Simulation summary

uncovered (111) face of aluminum, O atom (bonded to 3 Al of the surface) of reacted RuO4 (split into O3Ru (on Al) and O (on Al)), coverage 0.91 per nm² / r²SCAN+rVV10 (remark: other products may be lower) / shortest bond length O-Al (to the surface) 1.83 Å / longest bond length O-Al (to the surface) 1.87 Å / height above the adsorbate-free surface's top heavy atom 0.9 Å
hydroxylated α-Al2O3(0001) slab carrying 15.3 bridging OH groups per square nanometer of surface, surface O atom (bonded to 2 Al, and to V of the adsorbate; accepting an H bond from O; level with the adsorbate-free surface's top heavy atom) beside the adsorbed product of the step O-H* + VOCl3 → O-VOCl2* + HCl, coverage 0.73 per nm² / r²SCAN+rVV10 (remark: the product may have lower forms) / shortest bond length O-Al 1.85 Å / longest bond length O-Al 1.96 Å / bond length O-V (to the adsorbate) 1.79 Å / hydrogen-bond length from H to its acceptor (accepted from O) 2.28 Å